First-principles data

1L-GeS/1L-SnS2 was studied in r²SCAN+rVV10 with HSE06 band edges (remark: this method failed a lab check: barrier for holes), where its hole barrier from the bottom layer into the top layer equals -1.77 eV.
α-Ga(100) on an orthorhombic InSbS3(001) substrate was studied in r²SCAN+rVV10, where its shortest nearest-neighbor distance across the interface equals 2.47 Å and its interface dipole potential equals 0.169 eV.
Fm-3m Al(100) on Pmna PdP2O6(210) was studied in r²SCAN+rVV10 with HSE06 band edges (remark: this method failed a lab check: a barrier's change between two metals on one substrate), where its Schottky barrier Φ_n equals 3.04 eV and its Schottky barrier Φ_p equals 0.916 eV.
Within r²SCAN+rVV10 with HSE06 band edges, the cubic SrS(100)/monoclinic As2Se3(010) heterojunction is found to have a hole barrier from the film into the substrate of 0.199 eV and an electron barrier from the substrate into the film of 1.65 eV.
CuZn(110) on PbWO4(001) (scheelite structure) was studied in r²SCAN+rVV10 (remark: this method failed a lab check: a work of adhesion's change between two substrates), where its interfacial work of separation equals 0.480 J/m², its W_ad (capped at 2γ_metal) equals 0.475 J/m² and its equilibrium wetting angle θ_eq equals 135 degrees.
Within HSE06+SOC, In0.1875Al0.125Ga0.6875As0.75P0.25/Al0.4375Ga0.5625As0.8125P0.1875 on GaAs(001) is found to have an electron barrier from the first layer into the second layer of 0.234 eV, a hole barrier from the first layer into the second layer of 0.179 eV, a calculated band gap of the first layer of 1.50 eV and a calculated band gap of the second layer of 1.91 eV.
Within r²SCAN+rVV10 with HSE06 band edges, the orthorhombic PbZrO3(011)/orthorhombic Sr3P4(010) heterojunction is found to have a hole barrier from the film into the substrate of -2.28 eV and an electron barrier from the substrate into the film of -0.244 eV.
Within r²SCAN+rVV10 with HSE06 band edges, Cmcm KCuO2(110) on P63mc ZnO(10-10) is found to have a hole barrier from the film into the substrate of -1.39 eV and an electron barrier from the substrate into the film of -0.972 eV.
Within r²SCAN+rVV10, R-3 CaSnO3(0001) on P4/nmm LaOF(001), fit 2 is found to have an interfacial work of separation of 0.735 J/m², a shortest nearest-neighbor distance across the interface of 2.19 Å and an interface dipole potential of -2.51 eV.
cuprite Cu2O(110) on a cubic C(111) substrate, fit 2 was studied in r²SCAN+rVV10, where its shortest nearest-neighbor distance across the interface equals 1.45 Å.
hexagonal NbN(10-10) on a cubic Cs2PbCl6(100) substrate was studied in r²SCAN+rVV10 (remark: this method failed a lab check: work of separation), where its interfacial work of separation equals 0.187 J/m².
Within r²SCAN+rVV10 with HSE06 band edges, 1L-ZrSe2/1L-HfSSe is found to have an electron barrier from the bottom layer into the top layer of -0.118 eV.
cubic PtSn2(111) on a hexagonal Ti(0001) substrate was studied in r²SCAN+rVV10, where its interfacial work of separation equals 2.76 J/m², its shortest nearest-neighbor distance across the interface equals 2.59 Å and its CPD equals -0.375 eV.
scheelite-type CaZnF4(001) on a cubic KBr(100) substrate was studied in r²SCAN+rVV10, where its interfacial work of separation equals 0.328 J/m², its shortest nearest-neighbor distance across the interface equals 2.59 Å and its interface dipole potential equals 1.24 eV.
Within r²SCAN+rVV10, P212121 GeF2(101) on R-3 NiTiO3(0001) is found to have an interfacial work of separation of 0.853 J/m², a shortest nearest-neighbor distance across the interface of 1.99 Å and an interface dipole potential of 1.42 eV.
Cmcm SnSe(010) on Imm2 SrSi6N8(100) was studied in r²SCAN+rVV10 with HSE06 band edges, where its hole barrier from the film into the substrate equals 2.73 eV and its electron barrier from the substrate into the film equals -1.23 eV.
In2Se3-tet on HgI2 was studied in HSE06 with r²SCAN's spin-orbit shift, where its calculated band gap of the bottom layer equals 2.56 eV and its calculated band gap of the top layer equals 1.50 eV.
C40 NbGe2(10-10) on a tetragonal LaOF(100) substrate was studied in r²SCAN+rVV10 (remark: this method failed a lab check: work of separation), where its interfacial work of separation equals 1.22 J/m².
Fm-3m NdS(100) on Ibam SiS2(010) was studied in r²SCAN+rVV10 with HSE06 band edges (remark: this method failed a lab check: a barrier's change between two metals on one substrate; 4f levels left out), where its Schottky barrier Φ_n equals 0.360 eV and its Schottky barrier Φ_p equals 3.52 eV.
Within HSE06 with r²SCAN's spin-orbit shift, 1L-In2Se3-tet/1L-HfS2 is found to have a calculated band gap of the bottom layer of 2.01 eV and a calculated band gap of the top layer of 1.50 eV.
I4/mmm In(101) on P6/mmm MgB2(10-11), fit 2 was studied in r²SCAN+rVV10, where its interfacial work of separation equals 1.44 J/m², its shortest nearest-neighbor distance across the interface equals 2.39 Å and its CPD equals 0.419 eV.
tetragonal BaTiO3(110) on a monoclinic AlGa3N4(010) [wurtzite (11-20)] substrate was studied in r²SCAN+rVV10, where its interfacial work of separation equals 1.56 J/m², its shortest nearest-neighbor distance across the interface equals 1.80 Å and its interface dipole potential equals -1.58 eV.
Within r²SCAN+rVV10, 1L-HgI2/1L-ZrNCl is found to have an interlayer binding energy per unit area of 9.11 meV/Å^2, an interlayer distance d of 3.51 Å and an interface dipole energy of 0.0413 eV.
Within r²SCAN+rVV10 with HSE06 band edges, P63/mmc Mo2GaC(0001) on I-42d CuAlTe2(103) (remark: this method failed a lab check: a barrier's change between two metals on one substrate) is found to have a Schottky barrier Φ_n of 1.68 eV and a Schottky barrier Φ_p of 0.430 eV.
Within r²SCAN+rVV10, trigonal CaZn2P2(0001) on a monoclinic TiS3(001) substrate is found to have an interfacial work of separation of 0.504 J/m², a shortest nearest-neighbor distance across the interface of 2.63 Å and an interface dipole potential of -0.395 eV.
cubic PbSe(100) on a hexagonal AcCl3(11-20) substrate, fit 2 was studied in r²SCAN+rVV10, where its interfacial work of separation equals 0.192 J/m², its shortest nearest-neighbor distance across the interface equals 3.38 Å and its interface dipole potential equals -0.00757 eV.
Within r²SCAN+rVV10 with HSE06 band edges, the SiC(110) [F-43m]/trigonal CaMg2N2(0001) heterojunction is found to have a hole barrier from the film into the substrate of 0.145 eV and an electron barrier from the substrate into the film of -0.938 eV.
Within r²SCAN+rVV10, Fm-3m Cu(111) on P63/mmc InGaO3(0001) is found to have a shortest nearest-neighbor distance across the interface of 1.96 Å and an interface dipole potential of 0.465 eV.
β-BaO2H2(011) on a rhombohedral CuRhO2(10-14) substrate was studied in r²SCAN+rVV10, where its shortest nearest-neighbor distance across the interface equals 1.82 Å.
orthorhombic LaGaO3(100) on a cubic GaAs(110) substrate was studied in r²SCAN+rVV10, where its interfacial work of separation equals 1.46 J/m², its shortest nearest-neighbor distance across the interface equals 1.96 Å and its interface dipole potential equals -1.77 eV.
the rhombohedral LiCoO2(10-14)/cubic SrTiO3(110) heterojunction, fit 2 was studied in r²SCAN+rVV10 with HSE06 band edges, where its hole barrier from the film into the substrate equals 0.906 eV and its electron barrier from the substrate into the film equals 1.82 eV.
hexagonal Ta3AlC2(0001) on a cubic PbS(111) substrate was studied in r²SCAN+rVV10, where its shortest nearest-neighbor distance across the interface equals 2.47 Å and its interface dipole potential equals 1.64 eV.